Simulation summary

NiTiSi4 (space group R-3m), +0.75% axial strain in the [11-20] direction by r2SCAN => lowest zone-centre optic mode frequency (negative when imaginary) 151.1 cm-1
SiC (space group Imm2), pressure: 15 GPa by PET-MAD-S 1.6 (machine-learned potential) => lowest zone-centre optic mode frequency (negative when imaginary) 283.2 cm-1, orientation-averaged phonon thermal conductivity at 300 K 355.1 W/mK, isotopically pure lattice thermal conductivity κ_pure at 300 K, averaged over x, y and z 397.1 W/mK [experiment: SiC (6H, P63mc) at ambient pressure: thermal conductivity 4.9 W/(cm K), or 490 W/(m K) (298 K)]
GeF4 (space group I-43m), pressure: 4 GPa by vdW-DF-cx => lowest zone-centre optic mode frequency (negative when imaginary) 143.7 cm-1
ordered In0.5Al0.25Ga0.25Te (space group I-42m) by HISS => lowest zone-centre optic mode frequency (negative when imaginary) -31.48 cm-1
ordered Ga0.4Al0.6P (space group R3m), pressure: 4 GPa by PBEsol => lowest zone-centre optic mode frequency (negative when imaginary) 61.80 cm-1, average high-frequency dielectric constant 9.061, orientationally averaged refractive index in the long-wavelength limit 3.010, optical birefringence (extraordinary minus ordinary) -0.017
BrF5 (space group Cmc21) by r²SCAN+D3(BJ) => lowest zone-centre optic mode frequency (negative when imaginary) -33.03 cm-1
AuV2 (space group C2/m), -2.4% axial strain in the [001] direction by PBEsol => lowest zone-centre optic mode frequency (negative when imaginary) 100.4 cm-1
MoTi3C2N2 (space group Cmmm) by GFN1-xTB (tight binding) => lowest zone-centre optic mode frequency (negative when imaginary) 48.82 cm-1
CuLaO2 (space group P63/mmc) by SevenNet-0 (machine-learned potential) => lowest zone-centre optic mode frequency (negative when imaginary) 32.98 cm-1
MgLi2Cl2Br2 (space group Cmmm) by PBEsol+D3(BJ) => lowest zone-centre optic mode frequency (negative when imaginary) 93.27 cm-1
CoMo (space group P4/mmm), (001) in-plane biaxial strain of +1% by r2SCAN => lowest zone-centre optic mode frequency (negative when imaginary) 174.8 cm-1
Pt3Hf3Ge2C (space group I-4m2) by PBEsol => lowest zone-centre optic mode frequency (negative when imaginary) 48.09 cm-1
WNbC2 (space group Pmm2), on the lattice of WMoC2 by PBEsol => lowest zone-centre optic mode frequency (negative when imaginary) 186.5 cm-1
Zr6CoSe2 (space group P-62m) by PBEsol => lowest zone-centre optic mode frequency (negative when imaginary) 112.2 cm-1, 300 K lattice-scattering resistivity in the basal plane 98.35 uOhm cm, ρph(300 K) along c 17.97 uOhm cm, electron-phonon coupling constant λ 0.352, electron mean free path λ (300 K) 4.610 nm
ordered Mg0.5Cd0.5SiP2 (space group I-4), (001) in-plane biaxial strain of -2.4% by HISS => lowest zone-centre optic mode frequency (negative when imaginary) 96.81 cm-1
Ga4InMgO8 (space group F-43m) by r2SCAN => lowest zone-centre optic mode frequency (negative when imaginary) 129.9 cm-1
CdLaSi (space group P63/mmc) by PET-OMat-S (machine-learned potential) => lowest zone-centre optic mode frequency (negative when imaginary) 49.04 cm-1
In2CdSiO6 (space group R3) by MACE-MPA-0+D3(BJ) (machine-learned potential) => lowest zone-centre optic mode frequency (negative when imaginary) 103.5 cm-1
Pt2SSe (space group P-4m2), -2% uniaxial strain along [110] by r2SCAN => lowest zone-centre optic mode frequency (negative when imaginary) 98.15 cm-1
BiSc2NaO6 (space group R3), pressure: 16 GPa by revPBE0+SOC => lowest zone-centre optic mode frequency (negative when imaginary) 169.3 cm-1
Ir2ZrCa (space group P4/mmm), ε_biax = -4.5% in the (001) plane, all other strains zero by r2SCAN => lowest zone-centre optic mode frequency (negative when imaginary) 96.98 cm-1
Sn2Pb3SeTe4 (space group R-3m), ε_biax = +1.6% in the (11-20) plane, all other strains zero by PET-OMat-S (machine-learned potential) => lowest zone-centre optic mode frequency (negative when imaginary) -39.90 cm-1
La3SbBiAs (space group C2/c), pressure: 1.5 GPa by PET-MAD-S 1.6 (machine-learned potential) => lowest zone-centre optic mode frequency (negative when imaginary) 63.48 cm-1
Ga2Te5 (space group I4/m), +0.75% axial strain in the [100] direction by HSE06 => lowest zone-centre optic mode frequency (negative when imaginary) 63.93 cm-1